DFT results

compound	system	functional	remark	result
amorphous 3:2:1 indium-gallium-zinc oxide	O atom (bonded to 3 In and 1 Ga; 3.55 Å from the defect) at interstitial H (charge -1; as a hydroxyl; nearest metals In at 2.6 Å, Zn at 2.6 Å, In at 2.7 Å, Ga at 2.8 Å and Ga at 3.0 Å)	r²SCAN	such values missed their lab check; a learned potential made the glass; it may ionize in a larger cell; metals trap two of the electrons, and in HSE06 such forms are almost never as stable as charge +1	¹⁷O quadrupolar coupling constant C_Q 1.55 MHz; η$_Q$ 0.78
In$_2$O$_3$ in the amorphous phase	O atom (bonded to 4 In; 3.08 Å from the defect) at interstitial H (charge -1; as H on metal; nearest metals In at 1.9 Å, In at 2.1 Å, In at 2.9 Å, In at 3.3 Å and In at 3.4 Å)	HSE06 on r²SCAN geometries	such values missed their lab check; a learned potential made the glass; usually not the lowest form at this charge	¹⁷O quadrupolar coupling constant C_Q -1.62 MHz
amorphous ternary oxide containing indium and zinc in a mole ratio of 1 to 5	O atom (bonded to 4 Zn; 1.69 Å from the defect) at an O vacancy (charge +2; the missing O was bonded to 1 In and 3 Zn; nearest metals Zn at 1.7 Å, Zn at 1.9 Å, Zn at 2.5 Å, In at 2.7 Å and Zn at 3.3 Å)	LAK on r²SCAN geometries	such values missed their lab check; a learned potential made the glass; includes a lasting rearrangement of the glass	¹⁷O quadrupolar coupling constant C_Q -2.82 MHz
amorphous ternary oxide containing gallium and zinc in a mole ratio of 1 to 5	O atom (bonded to 1 Ga and 3 Zn at 1.86 to 2.11 Å), defect-free, melt-quenched sample 3	r²SCAN	such values missed their lab check; a learned potential made the glass	¹⁷O quadrupolar coupling constant C_Q -2.27 MHz; η$_Q$ 0.79